We ran GGA-PBEsol on HfTiO4 in C2/m (+3% biaxial strain in the (001) plane) and found that its elastic strain energy is 24.64 meV atom⁻¹ and its avg. in-plane stress (+ = tension) is 9.539 GPa.